DFT results

* TaRuBa$_{2}$O$_{6}$ in Fm-3m: TPSS (remark: doubtful: it includes the strain energy of another functional's geometry) E$_{f}$ -2.5 eV per atom
* ordered AlSe$_{0.5}$S$_{0.5}$ in R3m: DFT (LDA) electron effective mass 0.43 m_e
* SiC in P3m1, +0.75% biaxial strain parallel to (0001): TASK theoretical minimum direct band gap 3.666 eV [measured: unstrained SiC (cubic, F-43m): smallest direct gap 6.0 eV (300 K)]
* ordered ZnS$_{0.75}$Te$_{0.25}$ in Cm: Stillinger-Weber (force field) volume per atom 22 A^3/atom
* ordered Hf$_{0.5}$Ti$_{0.5}$N in P4/mmm: DFT-PBEsol (remark: without LO-TO splitting) highest phonon wavenumber at q = 0 (without LO–TO splitting) 575 1/cm
* ordered Hf$_{0.25}$Zr$_{0.25}$Ti$_{0.5}$O$_{2}$ in Imm2, +1.6% biaxial strain parallel to (001): DFT-PBE theoretical band-gap energy 2.4 eV
* PtCu in P4/mmm, at 1.5 GPa: vdW-DF2 (remark: doubtful) average DOS within approximately ±0.2 eV of the Fermi level 0.824 states/eV per atom
* SiGe$_{2}$N$_{4}$ in P2$_{1}$/m, sheared by +4.5% between the [001] and [010] axes: PBE+D3 electron effective mass 0.35 m_e
* Pt$_{3}$Pd in R-3m: MACE-MPA-0 (machine-learned potential) Voigt–Reuss–Hill shear modulus 55.95 GPa, aggregate Young's modulus Y (VRH) 155.1 GPa, elastic constant C$_{11}$ 328.8 GPa, elastic constant C$_{12}$ 190.4 GPa, elastic constant C$_{13}$ 171.1 GPa, elastic constant C$_{33}$ 318.7 GPa
* CuIr in Cmmm: rev-vdW-DF2 average DOS within approximately ±0.2 eV of the Fermi level 1.032 states/eV per atom, average band velocity magnitude at E$_{F}$ 4.096 10⁵ m/s
* TaYO$_{4}$ in P-4m2: DFT-PBEsol theoretical band-gap energy 2.4 eV [measured: TaYO4 (phase not stated): optical gap 5.1 eV (undoped, absorption and luminescence spectra)]
* Ga$_{2}$Co$_{3}$Mn$_{3}$N$_{2}$ in Pmmm, -3% equibiaxial strain in (100), other strain components zero: DFT-PBEsol total magnetic moment per atom 0.1 μ_B/atom